{"compound": "RhP", "space_group": "Cmcm", "method": "LDA", "density of states within about 0.2 eV of the Fermi energy [states/eV per atom]": 0.566, "mean carrier speed at the Fermi energy [10⁵ m/s]": 3.740}
{"compound": "ZrIr₂Cu", "space_group": "P4/mmm", "method": "HSE12s", "calculated electronic band gap [eV]": 0.0}